At the r2SCAN molecular dynamics level, the S PKA in tungsten disulphide (WS2) (2H, 3-fold W-coordinated PKA, 150 atoms, T = 0 K, r2SCAN+rVV10 lattice constants, PKA direction [-0.11 -0.89 1 -0.55] at 104° to a bond, impact parameter 1.1 Å on the S atom 4.7 Å ahead, one run, E_PKA = 15.7 eV) shows a final N_vac(S) of 1, a final N_vac(W) of 0.00, a final N_int + N_off-site + N_antisite of 2, a like-atom replacement count of 0.00 and a final PKA distance d_final from its starting site of 5.1 Å.